Within LAK on r2SCAN geometries, an In atom (neighbours O at 2.05, 2.07, 2.10 and 2.20 Å; nearest metal Ga at 2.98 Å; 2.12 Å from the defect) at an O vacancy (charge +1; the missing O was bonded to 2 In, 1 Ga and 1 Zn; nearest metals Ga at 1.6 Å, Zn at 2.0 Å, In at 2.1 Å, In at 2.5 Å and Zn at 3.3 Å) in a-InGaZnO4 cooled at a rate of 3 × 10¹² K/s (remark: not checked against measurements; a learned potential made the glass; the isotropic part lacks core polarization; this form is never the stable one in HSE06) is found to have an isotropic ¹¹⁵In hyperfine coupling of 313 MHz, a principal ¹¹⁵In hyperfine value (smallest in size) of 276 MHz, a principal ¹¹⁵In hyperfine value (middle in size) of 279 MHz and a principal ¹¹⁵In hyperfine value (largest in size) of 384 MHz.